First-principles data

Compound, Space group, Case, Theory, Remark, Result
Co₆NiCu₃, "P3m1, #156", -, MACE-MPA-0 (machine-learned potential), -, K0 169 GPa
ZrPdSb, "Pnma, #62", "neutral Pd_Zr, 24-atom cell, from the pure elements", DFT (PBEsol), -, ΔEf 1.34 eV
K2CdSn, Cmcm, "neutral Cd vacancy, 32-atom cell, from the pure elements", GAM, doubtful: it includes the strain energy of another functional's geometry, ΔEf 0.74 eV
LaTiO3, C2/m, "(001) surface, 11.7 Å film", DFT (PBEsol), -, ionization potential (IP) 2.62 eV
Ca₂MgNi₂, "Immm, #71", -, DFT (PBEsol), -, lowest optical phonon frequency at Γ (imaginary shown as negative) 131.5 cm⁻¹
TaV₂C₂, "R3̄m, #166", -, r2SCAN meta-GGA, -, average DOS within approximately ±0.4 eV of the Fermi level 0.512 states/eV per atom
SnSe, I4/m, "Cu substituting for Sn, 1 in 12", r2SCAN meta-GGA, -, energy of substitution 1.22 eV
tugtupite (Na₄BeAlSi₄O₁₂Cl), -, "neutral Siᵢ, 46-atom cell, from the pure elements", r2SCAN+D3(BJ), doubtful: it includes the strain energy of another functional's geometry, ΔEf 4.10 eV
LiRaAgAs₂, "I4̄m2, #119", -, HISS, -, average DOS within approximately ±0.2 eV of the Fermi level 0.027 states/eV per atom
RuCo2Al3, P4/mmm, "(110) surface, 8.2 Å film", r2SCAN meta-GGA, "doubtful: the cells may be in different spin or electronic states, so their differences needn't come from the stated change", average DOS within approximately ±0.2 eV of the Fermi level 0.633 states/eV per atom
Zr3TiGe2, Fmm2, -, rMS-RPBEl, doubtful: it includes the strain energy of another functional's geometry, ΔHf -0.73 eV atom⁻¹
KBaSb, "P31m, #157", "neutral Baᵢ, 27-atom cell, from the pure elements", DFT (PBEsol), doubtful, ΔEf 1.49 eV
ZrAgAl, P-6m2, "(11-20) surface, 11.2 Å film", r2SCAN+rVV10+SOC, -, average DOS within approximately ±0.2 eV of the Fermi level 0.811 states/eV per atom
W₄Mn (100) surface, "I4/m, #87", 10.3 Å film, r2SCAN meta-GGA, -, electron work function 4.15 eV
spinel ZnGa2O4, Fd-3m, "Se substituting for O, 1 in 16", MACE-MPA-0 (machine-learned potential), -, energy of substitution 4.41 eV
Cd₅Se₂Te₃, "Imm2, #44", "neutral Te_Se, 30-atom cell, from the pure elements", PET-OMat-S (machine-learned potential), -, ΔEf 0.33 eV
Ni₉Ga₃B₂C, "P3̄m1, #164", -, r2SCAN meta-GGA, -, density ρ 7.968 g cm⁻³; average nearest-neighbor distance ⟨dNN⟩ 2.026 Å; lattice parameter a 5.322 Å; cell parameter along the c axis 6.550 Å; average bond length from C to its 6 closest atoms 1.854 Å; average bond length from B to its 6 closest atoms 1.900 Å
YScPd₂ (110) surface, "P4/mmm, #123", 7.1 Å film, MS-PBEl, doubtful: it includes the strain energy of another functional's geometry, surface energy 1.08 J/m^2
Mg3ZnMo4O16, C2, -, DFT (PBEsol), -, electron effective mass m* 1.61 m_0
Ni₅Si (010) surface, "Cmmm, #65", 5.1 Å film, r2SCAN meta-GGA, -, electron work function 4.88 eV
Hf₂Rh₆C (111) surface, "Fm3̄m, #225", 4.6 Å film, DFT (PBEsol), -, surface energy 2.53 J/m^2
Cd₃HgZn₃S₇, "R3m, #160", "neutral Vac_Cd (site 2 of 3), 42-atom cell", HSE06 hybrid DFT, "doubtful: the moment doesn't fit the electron count, so bands are partly filled on this k-mesh", theoretical maximum bandgap in the neighbourhood of the Fermi energy 1.518 eV; theoretical energy separation between the highest filled and lowest empty states 0.000 eV; total spin moment per cell 1 Bohr magnetons; highest spin moment of any atom 0.387 Bohr magnetons
MgCd₄S₃Se₂, "P1, #1", "neutral Vac_Se (next to 2 Cd and 2 Mg), 30-atom cell, from the pure elements", r2SCAN+D3(BJ), doubtful: it includes the strain energy of another functional's geometry, ΔEf 3.70 eV
In₈Ga₄Sb₅P₇, "C2, #5", -, r2SCAN+rVV10, -, ΔHf -0.25 eV atom⁻¹